DFT results

## bare TiN(100), tricarbonyl(cycloheptatriene)molybdenum adsorbed on a full inhibitor layer of trimethoxy(propyl)silane (bound by Si(nPr)(OMe)3 → SiC5H13O2* + CH3O*; 1.7 per nm²), less one molecule per cell,, 1.78 nm² cell
r2SCAN+rVV10 results
closest O···Ti contact, O of the molecule to Ti of the surface: 2.18 Å
vertical distance of the precursor's Mo above the undisturbed layer's highest heavy atom: -0.8 Å
Q_Bader(adsorbate): -1.50 e